Simulation summary

1. W2As3 (C2/m), Zn substituting for W (8-fold site), 1 in 12: BLYP (remark: doubtful: it includes the strain energy of another functional's geometry) substitutional energy 1.13 eV